DFT results

HSE run on alpha-quartz SiO2 (P3221), vanadium (V, which isn't a vacancy) on Si's site, charge 0, spin 1/2, about C2 symmetry, nucleus: O with 1 Si at 1.61 Å and 1 V at 1.77 Å, 1.77 Å from the atom with the most spin, mean of 2 alike finished: principal ¹⁷O hyperfine value (smallest in size) = -7.75 MHz, principal ¹⁷O hyperfine value (middle in size) = 8.24 MHz, principal ¹⁷O hyperfine value (largest in size) = 13.7 MHz, core-polarization part of the isotropic ¹⁷O hyperfine coupling = 1.64 MHz
HSE run on monoclinic hafnia (P2₁/c), In substituting for Hf (InHf), charge +1, spin 1, about C1 symmetry, nucleus: O with 2 Hf at 2.07 to 2.10 Å, 1 O at 2.32 Å and 1 In at 2.50 Å, 2.98 Å from the atom with the most spin (remark: a lower, rearranged state exists) finished: principal ¹⁷O hyperfine value (smallest in size) = 22.2 MHz, principal ¹⁷O hyperfine value (middle in size) = 23.7 MHz, principal ¹⁷O hyperfine value (largest in size) = -120 MHz, core-polarization part of the isotropic ¹⁷O hyperfine coupling = 40.9 MHz